1. YCu (Pm-3m), r2SCAN structure: LAK + Boltzmann transport with a constant mean free path (remark: the same calculation in r2SCAN missed its lab check) 295 K Hall concentration (unsigned, from the mean Hall coefficient) 5.88 ×10²² cm⁻³, Hall mobility at 295 K normalized to a 1 nm mean free path 0.949 cm²/(V s)
2. barium rhodium germanide (BaRhGe₃) (I4mm), r²SCAN geometry: r2SCAN + SOC + Boltzmann transport with a constant mean free path (remark: the same calculation in r2SCAN missed its lab check) 295 K Hall concentration (unsigned, from the mean Hall coefficient) 14.8 ×10²² cm⁻³, Hall mobility at 295 K normalized to a 1 nm mean free path 0.210 cm²/(V s)
3. Y3Os (Pnma), r2SCAN structure, axes c < a < b: HSE06 + Boltzmann transport with a constant mean free path (remark: the same calculation in r2SCAN missed its lab check) 295 K Hall concentration (unsigned, from the mean Hall coefficient) 1.21 ×10²² cm⁻³, Hall mobility at 295 K normalized to a 1 nm mean free path 1.56 cm²/(V s)
4. Hf3Ni2Si3 (Cmcm), r2SCAN structure, axes a < b < c: PBEsol + Boltzmann transport with a constant mean free path (remark: the same calculation in r2SCAN missed its lab check) 295 K Hall concentration (unsigned, from the mean Hall coefficient) 2.63 ×10²² cm⁻³, Hall mobility at 295 K normalized to a 1 nm mean free path 1.29 cm²/(V s)
5. zirconium boride (ZrB₁₂) (Fm3̄m), r²SCAN geometry: LAK + Boltzmann transport with a constant mean free path (remark: the same calculation in r2SCAN missed its lab check) 295 K Hall concentration (unsigned, from the mean Hall coefficient) 2.72 ×10²² cm⁻³, Hall mobility at 295 K normalized to a 1 nm mean free path 1.74 cm²/(V s)
6. Zr2Be17 (R-3m), r2SCAN structure: HSE06 + Boltzmann transport with a constant mean free path (remark: the same calculation in r2SCAN missed its lab check) 295 K Hall concentration (unsigned, from the mean Hall coefficient) 4.78 ×10²² cm⁻³, Hall mobility at 295 K normalized to a 1 nm mean free path 0.710 cm²/(V s)
7. ZrNiGa intermetallic (P6̄2m), r²SCAN geometry: PBEsol + Boltzmann transport with a constant mean free path (remark: the same calculation in r2SCAN missed its lab check; so anisotropic that a polycrystal's value can lie far from the mean) 295 K Hall concentration (unsigned, from the mean Hall coefficient) 0.377 ×10²² cm⁻³
8. rhodium germanide (RhGe₄) (P3₁21), r²SCAN geometry: HSE06 + Boltzmann transport with a constant mean free path (remark: the same calculation in r2SCAN missed its lab check; so anisotropic that a polycrystal's value can lie far from the mean) 295 K Hall concentration (unsigned, from the mean Hall coefficient) 0.488 ×10²² cm⁻³, Hall mobility at 295 K normalized to a 1 nm mean free path 3.45 cm²/(V s)
9. LaMg₂Cu₉ intermetallic (P6₃/mmc), r²SCAN geometry: LAK + Boltzmann transport with a constant mean free path (remark: the same calculation in r2SCAN missed its lab check) 295 K Hall concentration (unsigned, from the mean Hall coefficient) 2.51 ×10²² cm⁻³, Hall mobility at 295 K normalized to a 1 nm mean free path 1.49 cm²/(V s)
10. lanthanum iridium boride (LaIr₄B₄) (P4₂/n), r²SCAN geometry: r2SCAN + Boltzmann transport with a constant mean free path (remark: this method missed its lab check; so anisotropic that a polycrystal's value can lie far from the mean) 295 K Hall concentration (unsigned, from the mean Hall coefficient) 0.703 ×10²² cm⁻³, Hall mobility at 295 K normalized to a 1 nm mean free path 2.98 cm²/(V s)
11. ScNi₂Ga intermetallic (Fm3̄m), r²SCAN geometry: HSE06 + Boltzmann transport with a constant mean free path (remark: the same calculation in r2SCAN missed its lab check) 295 K Hall concentration (unsigned, from the mean Hall coefficient) 6.51 ×10²² cm⁻³, Hall mobility at 295 K normalized to a 1 nm mean free path 1.12 cm²/(V s)
12. lanthanum selenide (La₃Se₄) (I4̄3d), r²SCAN geometry: r2SCAN + Boltzmann transport with a constant mean free path (remark: this method missed its lab check; without dispersion, so weakly bound layers or chains may lie too far apart) 295 K Hall concentration (unsigned, from the mean Hall coefficient) 0.639 ×10²² cm⁻³, Hall mobility at 295 K normalized to a 1 nm mean free path 3.76 cm²/(V s)
13. lanthanum carbide (La₂C₃) (I4̄3d), r²SCAN geometry: r2SCAN + SOC + Boltzmann transport with a constant mean free path (remark: the same calculation in r2SCAN missed its lab check) 295 K Hall concentration (unsigned, from the mean Hall coefficient) 2.11 ×10²² cm⁻³, Hall mobility at 295 K normalized to a 1 nm mean free path 0.580 cm²/(V s)
14. Al₂NiSc intermetallic (Cmcm), r2SCAN-relaxed structure, a < c < b: PBEsol + Boltzmann transport with a constant mean free path (remark: the same calculation in r2SCAN missed its lab check; so anisotropic that a polycrystal's value can lie far from the mean) 295 K Hall concentration (unsigned, from the mean Hall coefficient) 2.72 ×10²² cm⁻³, Hall mobility at 295 K normalized to a 1 nm mean free path 1.45 cm²/(V s)
15. strontium palladium phosphide (Sr₂Pd₃P₃) (Immm), r²SCAN geometry, a < b < c setting: HSE06 + Boltzmann transport with a constant mean free path (remark: the same calculation in r2SCAN missed its lab check; so anisotropic that a polycrystal's value can lie far from the mean) 295 K Hall concentration (unsigned, from the mean Hall coefficient) 1.21 ×10²² cm⁻³, Hall mobility at 295 K normalized to a 1 nm mean free path 1.77 cm²/(V s)
16. lutetium nickel boride (LuNi₄B) (P6/mmm), r²SCAN geometry: r2SCAN + SOC + Boltzmann transport with a constant mean free path (remark: the same calculation in r2SCAN missed its lab check; so anisotropic that a polycrystal's value can lie far from the mean) 295 K Hall concentration (unsigned, from the mean Hall coefficient) 29.1 ×10²² cm⁻³, Hall mobility at 295 K normalized to a 1 nm mean free path 0.143 cm²/(V s)
17. tetragonal Ni₃Ta, r²SCAN geometry: LAK + Boltzmann transport with a constant mean free path (remark: the same calculation in r2SCAN missed its lab check) 295 K Hall concentration (unsigned, from the mean Hall coefficient) 5.12 ×10²² cm⁻³, Hall mobility at 295 K normalized to a 1 nm mean free path 0.898 cm²/(V s)
18. CaCu₂Sn₂ intermetallic (C2/m), r2SCAN-optimized geometry with lattice parameters b < c < a: r2SCAN + SOC + Boltzmann transport with a constant mean free path (remark: the same calculation in r2SCAN missed its lab check) 295 K Hall concentration (unsigned, from the mean Hall coefficient) 2.80 ×10²² cm⁻³, Hall mobility at 295 K normalized to a 1 nm mean free path 1.46 cm²/(V s)
19. La₅RuPb₃ intermetallic (P6₃/mcm), r²SCAN geometry: HSE06 + Boltzmann transport with a constant mean free path (remark: the same calculation in r2SCAN missed its lab check; the mean Hall coefficient's sign depends on the scattering that is assumed; so anisotropic that a polycrystal's value can lie far from the mean) 295 K Hall concentration (unsigned, from the mean Hall coefficient) 2.72 ×10²² cm⁻³, Hall mobility at 295 K normalized to a 1 nm mean free path 0.613 cm²/(V s)
20. hafnium phosphide (Hf₃P₂) (Pnma), r2SCAN-optimized geometry with lattice parameters b < c < a: PBEsol + Boltzmann transport with a constant mean free path (remark: the same calculation in r2SCAN missed its lab check) 295 K Hall concentration (unsigned, from the mean Hall coefficient) 0.716 ×10²² cm⁻³, Hall mobility at 295 K normalized to a 1 nm mean free path 3.20 cm²/(V s)
21. beryllium boride (Be₄B) (P4/nmm), r²SCAN geometry: PBEsol + Boltzmann transport with a constant mean free path (remark: the same calculation in r2SCAN missed its lab check; so anisotropic that a polycrystal's value can lie far from the mean) 295 K Hall concentration (unsigned, from the mean Hall coefficient) 8.88 ×10²² cm⁻³, Hall mobility at 295 K normalized to a 1 nm mean free path 0.500 cm²/(V s)
22. barium silicide (BaSi₂) (P6/mmm), r²SCAN geometry: HSE06 + Boltzmann transport with a constant mean free path (remark: the same calculation in r2SCAN missed its lab check; the lattice has imaginary phonons at 295 K in one or more functionals; so anisotropic that a polycrystal's value can lie far from the mean) 295 K Hall concentration (unsigned, from the mean Hall coefficient) 12.5 ×10²² cm⁻³, Hall mobility at 295 K normalized to a 1 nm mean free path 0.393 cm²/(V s)
23. Y3Cu4Ge4 (Immm), r2SCAN structure, axes a < b < c: PBEsol + Boltzmann transport with a constant mean free path (remark: the same calculation in r2SCAN missed its lab check; so anisotropic that a polycrystal's value can lie far from the mean) 295 K Hall concentration (unsigned, from the mean Hall coefficient) 0.789 ×10²² cm⁻³, Hall mobility at 295 K normalized to a 1 nm mean free path 2.60 cm²/(V s)
24. Li₂AuGa intermetallic (F4̄3m), r²SCAN geometry: HSE06 + Boltzmann transport with a constant mean free path (remark: the same calculation in r2SCAN missed its lab check) 295 K Hall concentration (unsigned, from the mean Hall coefficient) 11.3 ×10²² cm⁻³, Hall mobility at 295 K normalized to a 1 nm mean free path 0.624 cm²/(V s)